First-principles data

## trigonal IrNaS2 (space group P-3m1, trigonal)
TM results
calculated Eg^dir: 1.359 eV

## tetragonal InLa2O2 (space group I4/mmm, tetragonal), (001) plane strained biaxially by -0.8%
HSEsol results
V/N: 23.7 Å3/atom

## trigonal Al2ScLaO6 (space group P-3m1, trigonal), uniaxial strain ∥ [11-20]: +1.5%
PBE0 results
calculated bandgap: 5.86 eV

## hexagonal Ti4C2PSe (space group P-6m2, hexagonal)
RPA@PBEsol results
remark: doubtful: it includes the strain energy of another functional's geometry
formation enthalpy: -1.12 eV/atom